| Formula | Case | Functional | Remark | Length of the breaking Sc-I bond in the transition state [angstrom] | Transition-state net Bader charge of the adsorbate [e] | Zero-point energy correction to the forward activation energy [eV] |
|---|---|---|---|---|---|---|
| ScI3* dissociation to ScI2* and I* on the Al/Sc-terminated Al3Sc(111) surface at a preadsorbed H coverage of 10.3 nm⁻² | 1.16 nm² cell | rev-vdW-DF2 | the barrier may be too high, as the path starts above the reactants' lowest state; the saddle has no imaginary mode on a rigid slab | 4.06 | -0.26 | 0.00 |